formula & space group & system & functional & separation between the erbium atom and each of its 4 nearest phosphorus atoms [Å] & stretching force constant between erbium and each of its 4 nearest phosphorus atoms [eV/Å²] \\
\hline
zinc-blende InP & F-43m & Er on In's site, neutral & HSE06 hybrid DFT & 2.66 & 6.6 \\